We ran LDA on r2SCAN+rVV10 geometries on an unsupported w-AlN(0001) film (P6_3mc, 7 cation layers) (2×2 cell, with 3 × (OH⁻ added on the positive face and H⁺ added on the negative face), doped with 1 Sc for Al per 33 Å² cell, dopants in the outermost cation layer at the polarization's negative face) (remark: the same calculation in r2SCAN+rVV10 missed its lab check) and found that its scandium segregation energy relative to the mid-slab position, negative values favorable is 0.120 eV per Sc. We ran r2SCAN+rVV10 on Sc-doped layered hexagonal ZnO with charge-compensating cation vacancies (Sc on 12.5%, vacancies on 6.25% of cation sites), layers held flat (stress-free, one quasi-random Zn39Sc6O48 cell) and found that its cell volume normalised by the number of cation sites is 22.80 Å3 and its ratio of lattice constants c/a is 1.309. When the reaction Ru(chd)* → Ru(cyclo[CH2CHCHCHCHCH])* + H* on Ru(10-15) precovered with 13.3 O per nm² (1.35 nm² cell, chd: 1,3-cyclohexadiene) is calculated with rev-vdW-DF2 (remark: this method missed its lab check on clean surfaces' barriers; the barrier may be too high, as the path starts above the reactants' lowest state; the search may have missed a lower arrangement of the layer; the barrier may be too low, as DFT didn't follow the whole path; it binds differently on the clean surface), the change in transition-state energy from the clean surface, with both energies relative to the gas is 2.11 eV. We ran rev-vdW-DF2 on an ordered monolayer of the carboxylic acid C7HF5O2 (R-COOH → RCOO* + H*, R = pentafluorophenyl, H* on a surface anion) on clean ($\bar{1}$11) surface of monoclinic HfO$_{2}$ (3.44 molecules per nm², 3 per cell) (remark: this kind of calculation missed its lab check; such changes were mostly too negative) and found that its work function change upon coating (vacuum level shift, no band bending) is -0.38 eV. We ran r²SCAN on F on S's site next to O on S's site in 2H-MoS2 [P63/mmc] (2H polytype, at the measured lattice, charge -1, Cs symmetry, atom: the defect's F, with 2 Mo and 1 O as neighbours) and found that its maximum eigenvalue of the atom's 3×3 on-site Hessian block (all other atoms frozen) is 10.9 eV/Å², its self-force constant along the middle principal axis with the rest of the lattice frozen is 6.61 eV/Å² and its smallest eigenvalue of the on-site force-constant matrix with all other atoms held fixed is 4.24 eV/Å². We ran RPBE on a single Cr adatom at a B step (with a triangular microfacet) of Au(111) (remark: the same calculation in r2SCAN+rVV10 missed its lab check on metal adatoms) and found that its E$_{ads}$ at the step foot (vs. free atom, negative = bound) is -2.608 eV. We ran ωB97M-V//ωB97X-D3(BJ) on the gas-phase ion-pair formation e⁻ + BMe2(dmp) → BMe2⁻ + dmp⁺ (rearranged) + e⁻ (dmp: 3-dimethylaminopropyl) (remark: not checked against measurements) and found that its minimum energy thermochemically required for the reaction at 0 K is 9.86 eV. When interstitial H in amorphous In-Hf oxide (In:Hf = 5:1) (155-atom sample no. 3, Fermi level at the conduction band minimum, against ½H2) is calculated with HSE06 (remark: a learned potential made the glass; the activation energy is too high, to judge by measurements on In-Ga-Zn oxides), the E$_{f}$ + E$_{m}$ (lowest formation energy, long-range migration barrier), q = +1 is 0.32 eV. We ran r2SCAN-D4/SMD//B3LYP-D4 on aqueous-phase rupture of the Si–Ge linkage in SiH(OH)$_{2}$-GeH$_{3}$, a cluster mimicking SiGe, by OH⁻ in the presence of N(CH$_{3}$)$_{4}$⁺ (3 further explicit waters, etchant at 1 mol/L, its parts already together, associative path) (remark: this method missed its lab check) and found that its ΔG of the reactant complex vs. separated reactants (25 °C) is -19.9 kJ/mol, its Gibbs free energy of the first transition state (Si-O bond formation and 2 H transfers) relative to the separated reactants at 25 °C is 26.8 kJ/mol, its Gibbs free energy at 25 °C of adduct intermediate Int1 referenced to the infinitely separated reactants is -2.3 kJ/mol, its Gibbs free energy of the second intermediate (bond cleaved, new group on the central atom) relative to the separated reactants at 25 °C is -52.9 kJ/mol, its Gibbs free energy of TS3 (H transfer) relative to the separated reactants at 25 °C is -46.6 kJ/mol and its G$_{rel}$ of the product complex (25 °C, reference: infinitely separated reactants) is -108.6 kJ/mol. When the transition state for cleaving the Ge-Si bond of the GeH$_{2}$(SiH$_{3}$)-SiH$_{3}$ cluster model of SiGe with water in aqueous solution (2 further explicit waters, in pure water, direct path with no adduct; at this point: Ge-O forms, Ge-Si breaks and H transfer) is calculated with ωB97M-V/SMD//B3LYP-D4, the Wiberg bond index (WBI) for the Ge-Si bond to the departing group is 0.38, the intrinsic atomic orbital (IAO) charge on the Ge center is 0.50 e, the leaving-silicon IAO charge is -0.12 e and the Wiberg bond index (WBI) for the incipient Ge–O bond is 0.46. We ran DD-PBE0 on HSE06 geometries on the point defect $\mathrm{Pt_{Si}}$ in 3C-SiC [F$\bar{4}$3m, #216] (3C polytype, charge +1, spin 1/2, about C1 symmetry, nucleus: Si with 4 C at 1.88 Å, 3.1 Å from the atom with the most spin) and found that its Voronoi spin population of the atom is 0.008 electrons. We ran HSE06 on V_O near the GeO$_{2}$/Ge(111) interface (0.6 Å into the amorphous GeO2 from interface 1, at a site bonded to 2 Ge) (remark: one site in one model) and found that its net spin moment of the cell at charge 0 is 0.00 μB and its d(Ge–Ge), shortest across the vacancy in the 0 charge state is 2.56 Å. We ran r²SCAN on B trapped at a vacancy of Al in Mo3Al [Pm-3n] (B next to 12 Mo) and found that its B LVM energy (lowest of 3 modes, fixed host) is 28 meV, its energy quantum of the second-highest of the three localised boron vibrations with the host held fixed is 28 meV and its vibrational quantum hν of B in a rigid host (stiffest of three modes) is 28 meV. When Ni/Pt(111) (single adatom) is calculated with RPBE (remark: the same calculation in r2SCAN+rVV10 missed its lab check on barriers), the ΔE$_{hop}$, easy direction is 0.217 eV. We ran r2SCAN+rVV10 on one N atom on free-standing monolayer h-BN with a six-atom hole (one ring) (where it lands) and found that its d$_{⊥}$ from the sheet midplane is 0.06 Å, its net Bader charge of nitrogen is -0.71 e, its local magnetic moment of N (PAW sphere) is 0.52 μB, its shortest distance from the guest N to the sheet's N is 1.41 Å, its closest N···B contact distance between guest and sheet is 1.61 Å and its maximum displacement of the membrane atoms is 0.47 Å. We ran r2SCAN ΔSCF on r2SCAN+rVV10 geometries on a Mg atom (bonded to 3 C, and to 3 O of the surface) of intact adsorbed MgCp2 on hydroxylated α-Al2O3(0001), with 15.3 bridging OH per nm² (coverage 0.73 per nm²) (remark: its lab check passed, but had no case like this; partly dissociated, with a bond stretched by over 18%; its calibration, in a metal, may not carry over) and found that its Mg 2p3/2 binding energy (referenced to the vacuum level of the adsorbate-free surface, calibrated to one measured line) is 53.83 eV. We ran r²SCAN on an O atom (neighbours In at 2.05 Å (which has 4 O), Zn at 2.08 Å (5 O), In at 2.20 Å (6 O), In at 2.26 Å (6 O); 1.77 Å from the defect) at an O vacancy (charge +2; the missing O was bonded to 4 In; nearest metals In at 2.0 Å, In at 2.2 Å, In at 2.3 Å, In at 2.3 Å and Ga at 3.4 Å) in amorphous oxide with a metal composition of In:Ga:Zn = 10:1:1 (remark: such values missed their lab check; a learned potential made the glass) and found that its C_Q (e²qQ/h) of ¹⁷O is -2.50 MHz and its electric field gradient asymmetry parameter is 0.68. When the etch step (*As)2(*AsBr)GaBr → the surface without it + GaBr(g) (GaBr leaving; once the site has reacted with 1 Br2) on pristine In$_{0.5}$Ga$_{0.5}$As(110) surface (1.46 nm² cell) is calculated with r2SCAN+rVV10 (remark: the alloy is an ordered stand-in), the ΔZPE of reaction with the products at infinite separation is -0.05 eV. When the band of the symmetric N-H stretch of NH2 bonded to two Mo (one mode per cell) at the reacting site before the step NH2* → NH* + H* (earlier: NH2 is adsorbed alone) on uncovered (110) face of molybdenum (1.1 nm² cell) is calculated with PBEsol (remark: not checked against measurements), the absolute IR intensity A per cell (E-field perpendicular to the surface) is 1.4 km/mol. When the reaction Al(iPr-amd)(CH3)* → Al(CH3)* + iPr-amd* on Al/Cu-terminated η2-CuAl(001) (axes b < c < a) (iPr-amd: N,N'-diisopropylacetamidinate) is calculated with r2SCAN+rVV10//rev-vdW-DF2 (remark: this method puts whole depositions too far uphill), the ΔE$_{rxn}$ (species adsorbed separately) is 0.54 eV. We ran HSE06 on an O vacancy in the near-interface region of SiO$_{2}$ on polar-face 4H-SiC (3.1 Å into the amorphous SiO2 from interface 1, the Si face, (0001), of 4H-SiC against SiO2, total charge 0, reaction: Si-Si + NH3 → Si-NH2 + H-Si) (remark: one path at one site in one model; the bonds that change differ from those named; an end point may not be fully relaxed; the reactants have a lower arrangement; the products have a lower arrangement; not checked against measurements) and found that its reaction energy, ΔE is -0.79 eV. When gaseous Ga2(C7H10F6NO2)2(Me)4 (C7H10F6NO2 has SMILES COCCNCC([O-])(C(F)(F)F)C(F)(F)F) (from the crystal with space group P21/c, 2 formula units per primitive cell, hypothetical packing copied from the In analogue) is calculated with rev-vdW-DF2 (remark: the molecule's bonds changed as the crystal relaxed, so its structure may be wrong), the lowest harmonic vibrational frequency is 12 cm^-1. When SiH$_{3}$CH$_{3}$* → SiH$_{2}$CH$_{3}$* + H* on Ni/Si-terminated NiSi(111) with 1.9 EtCp/nm² preadsorbed (1.54 nm² cell) is calculated with rev-vdW-DF2 (remark: this method missed its lab check on clean surfaces' barriers; no saddle was found on the path; it binds differently on the clean surface; the clean surface's cell may differ in width), the coverage-induced shift of the proposed path's energy maximum (vs. clean surface, gas-phase reference) is -0.13 eV. We ran r²SCAN on PdSi [Pnma, #62] (MnP-type structure, axes b < a < c, in tension along [100], other stresses relaxed) and found that its min. phonon freq. (10% tensile strain, small-supercell q-points, excl. Γ acoustic modes, imaginary if < 0) is 1.62 THz and its min. phonon freq. (12.5% tensile strain, small-supercell q-points, excl. Γ acoustic modes, imaginary if < 0) is 1.79 THz.